When Ag3TeSe4 (C2/m, No. 12) is calculated with r2SCAN, the V/N is 22.5 Å3/atom.